Simulation summary

We ran r²SCAN on Ag6SnWS8 (space group F-43m) and found that its shear modulus is 7 GPa and its Young's modulus is 20 GPa.
When YPd2Ga (space group Pnma) is calculated with r²SCAN, the shear modulus is 35 GPa and the Young's modulus is 95 GPa.
When V6Fe7 (space group R-3m) is calculated with r²SCAN, the shear modulus is 89 GPa and the Young's modulus is 224 GPa.
We ran r2SCAN+U on delafossite CuCrO2 and found that its shear modulus is 57 GPa and its Young's modulus is 155 GPa.
When HgGa2Se3 (space group C2/m) is calculated with r²SCAN, the shear modulus is 10 GPa and the Young's modulus is 26 GPa.
When BaLaF5 (space group P2_1/c) is calculated with r²SCAN, the shear modulus is 29 GPa and the Young's modulus is 76 GPa.
When BaNi2F6 (space group P-31m) is calculated with r²SCAN, the shear modulus is 23 GPa and the Young's modulus is 63 GPa.
When BaNd2NiO5 (space group Immm) is calculated with r2SCAN+U, the shear modulus is 63 GPa and the Young's modulus is 163 GPa.
We ran r²SCAN on Zr2Cu7 (space group C2/m) and found that its shear modulus is 52 GPa and its Young's modulus is 141 GPa.
We ran r2SCAN+rVV10 on CaZnSiO4·H2O (space group Cc) and found that its shear modulus is 47 GPa and its Young's modulus is 121 GPa.
When Ga7Te10 (space group R32) is calculated with r²SCAN, the shear modulus is 16 GPa and the Young's modulus is 37 GPa.
We ran r²SCAN on L12 NbRu3 and found that its shear modulus is 134 GPa and its Young's modulus is 349 GPa.
When AgCdAlTe3 (space group I-42d) is calculated with r2SCAN+rVV10, the shear modulus is 16 GPa and the Young's modulus is 42 GPa.
When Li2CaGeO4 (space group I-42m) is calculated with r²SCAN, the shear modulus is 51 GPa and the Young's modulus is 130 GPa.
We ran r2SCAN+rVV10 on Rb2SnO3 (space group Cmcm) and found that its shear modulus is 19 GPa and its Young's modulus is 52 GPa.
We ran r²SCAN on BaCu2Te2 (space group Pnma) and found that its shear modulus is 22 GPa and its Young's modulus is 59 GPa.